Simulation summary

RuAl (space group R-3m), neutral Al vacancy, under -1.5% of biaxial strain in the (111) plane, 32-atom cell | PBE | average DOS within approximately ±0.4 eV of the Fermi level 0.814 states/eV per atom
cubic CGe3Si4 (space group P-43m) | GFN1-xTB (tight binding) | average DOS within approximately ±0.4 eV of the Fermi level 0.168 states/eV per atom | SiC–SiGe mixing energy (F-43m endmembers as reference) 138.3 meV/atom
trigonal platinum ditelluride (PtTe2) (space group P-3m1) | LAK (remark: doubtful) | average DOS within approximately ±0.4 eV of the Fermi level 0.336 states/eV per atom
D03 AlV3 | WC | average DOS within approximately ±0.4 eV of the Fermi level 1.153 states/eV per atom
Al4HfZrC5 (space group Cm), Sn substituting for Al (site 2 of 4), 1 in 12 | RPBE | average DOS within approximately ±0.4 eV of the Fermi level 0.100 states/eV per atom
orthorhombic C4GeSi5 (space group Imm2), B substitutional on C (BC) (site 1 of 2), doped with 25% boron | r²SCAN | average DOS within approximately ±0.4 eV of the Fermi level 0.077 states/eV per atom
orthorhombic Al6TaTi (space group Cmmm) | rev-vdW-DF2 | average DOS within approximately ±0.4 eV of the Fermi level 0.318 states/eV per atom
A15 SnZr3 | vdW-DF-cx | average DOS within approximately ±0.4 eV of the Fermi level 1.269 states/eV per atom
monoclinic C3Ta2V (space group C2/m), Ti substitutional on Ta (Ti(Ta)), substitution level 1/10 | r²SCAN | average DOS within approximately ±0.4 eV of the Fermi level 0.393 states/eV per atom
trigonal S3SeTaW (space group P3m1), P substitutional on Se (PSe) (next to 3 W), substitution level 1/6 | rev-vdW-DF2 | average DOS within approximately ±0.4 eV of the Fermi level 0.457 states/eV per atom
tetragonal tungsten hemiboride (W2B) (space group I4/mcm), Ta substitutional on W (TaW), substitution level 1/16 | LDA | average DOS within approximately ±0.4 eV of the Fermi level 0.530 states/eV per atom
hexagonal scandium monotelluride (ScTe) (space group P63/mmc) | PBEsol | average DOS within approximately ±0.4 eV of the Fermi level 0.581 states/eV per atom